DFT results

lanthanum(III) iodide [Cmcm]
functional: rVV10
enthalpy of formation: -1.95 eV atom⁻¹
experiment: formation enthalpy = -668.9 kJ/mol (298 K)

Cd6S7Zn [R3m]
functional: rev-vdW-DF2
enthalpy of formation: -0.76 eV atom⁻¹

AgAl4Si [I4_1/amd]
functional: HSE
remark: doubtful: it includes the strain energy of another functional's geometry
enthalpy of formation: 0.07 eV atom⁻¹

GaLiO4Zn2 [I-42m]
functional: HSE
enthalpy of formation: -1.84 eV atom⁻¹